DFT results

At the DFT (r2SCAN) level, Br$_2$I$_2$In$_2$KNa (space group P2/m) shows a formation enthalpy of -1.25 eV per atom. At the r2SCAN+D3(BJ) level, BaIn$_2$O$_6$Sn (space group R3) shows an electron effective mass m* of 0.23 m_0. At the OFR2 level, ScRh2PtB (space group P4/mmm) shows a D(E) averaged from about 0.2 eV below to about 0.2 eV above E$_F$ of 0.060 states/eV per atom. At the DFT-PBEsol level, HgS$_2$Zn (space group Cm) shows a theoretical smallest direct gap of 0.480 eV.